Simulation summary

orthorhombic CaMgSi (Pnma) was studied in DFT (PBEsol), where its E_f equals -0.47 eV/atom.
monoclinic NaBH₃ (C2/m) was studied in DFT (r2SCAN), where its E_f equals -0.36 eV/atom.
Within r²SCAN+rVV10, trigonal MnClF (P3m1) is found to have an E_f of -2.20 eV/atom.
Within DFT (r2SCAN), hexagonal WB₂P₄ (P6₃mc) is found to have an E_f of -0.42 eV/atom.
orthorhombic LaNiGa₂ (Cmcm) was studied in DFT (PBEsol), where its E_f equals -0.64 eV/atom.
In experiments on PbTiO3 (macedonite, P4mm), the formation enthalpy is -1198.7 kJ/mol (298.15 K). Within DFT (r2SCAN), PbTiO3 (R-3) is found to have an E_f of -2.52 eV/atom.
Within r²SCAN+rVV10, SnGeTe2 (R3m) is found to have an E_f of -0.15 eV/atom.
tetragonal RbBa₂NbO₅ (I4/mcm) was studied in DFT (r2SCAN), where its E_f equals -2.79 eV/atom.
Within DFT (r2SCAN), monoclinic CaScO₂Cl (C2/m) is found to have an E_f of -3.39 eV/atom.
rhombohedral RbYSe₂ (R3̄m) was studied in r²SCAN+rVV10, where its E_f equals -2.04 eV/atom.
Within rev-vdW-DF2, rhombohedral Hf₂BCl₂ (R3̄m) is found to have an E_f of -1.48 eV/atom.
trigonal Ni₄Ga₅Sb (P3m1) was studied in DFT (r2SCAN), where its E_f equals -0.33 eV/atom.
orthorhombic TiNbPd₈ (Amm2) was studied in DFT (r2SCAN), where its E_f equals -0.47 eV/atom.
Measurements on AuSe (β, C2/m) find a formation enthalpy of -0.02 eV/atom (298 K). orthorhombic AuSe (Fmmm) was studied in vdW-DF-cx, where its E_f equals -0.02 eV/atom.
Within DFT (r2SCAN), tetragonal Rh₂AlSi (P4/mmm) is found to have an E_f of -0.88 eV/atom.
Within DFT (r2SCAN), orthorhombic RaSrNi₂Si₂ (C222₁) is found to have an E_f of -0.47 eV/atom.
Within DFT (r2SCAN), tetragonal PaNiSb₂ (P4/nmm) is found to have an E_f of -0.58 eV/atom.
Within r²SCAN+rVV10, cubic CaScPd₂ (Fm3̄m) is found to have an E_f of -0.71 eV/atom.
trigonal ThCu₂P₂ (P3̄m1) was studied in DFT (LDA), where its E_f equals -0.80 eV/atom.
Within DFT (r2SCAN), CsPd3Hg5 (P6/mmm) is found to have an E_f of -0.28 eV/atom.
rhombohedral Sr₈Ti₇GeO₂₄ (R3̄) was studied in DFT (r2SCAN), where its E_f equals -3.33 eV/atom.
SrCu5 (P6/mmm) was studied in DFT (PBE), where its E_f equals -0.07 eV/atom.
tetragonal LiBa₂YSi₂ (P4̄m2) was studied in r²SCAN+rVV10, where its E_f equals -0.55 eV/atom.
cubic YNi (Pm3̄m) was studied in DFT (PBE), where its E_f equals -0.38 eV/atom.